Calculated properties

DFT-PBEsol gives a neutral N interstitial in Ti3Rh2NiGaAl2 in Amm2 (27-atom cell, from the pure elements) a ΔEf of -0.37 eV. SG4 gives AlPd11Sn4 in Ama2, no. 40 (well-separated dopants) (remark: doubtful: it includes the strain energy of another functional's geometry) a pairwise interaction energy ΔE_int (positive = repulsive) of 0.580 eV.